indium aluminum phosphide (In5Al2P7) in R3m, rhombohedral by PET-OMat-S (machine-learned potential) => lowest zone-center optical phonon frequency (negative if imaginary) 32.88 cm^-1, average lattice thermal conductivity at 300 K 26.61 W/(m K), in-plane (⊥ c) lattice thermal conductivity at 300 K 28.98 W/(m K), lattice thermal conductivity parallel to c (300 K) 21.88 W/(m K), directionally averaged lattice thermal conductivity at 300 K without isotope scattering 26.70 W/(m K)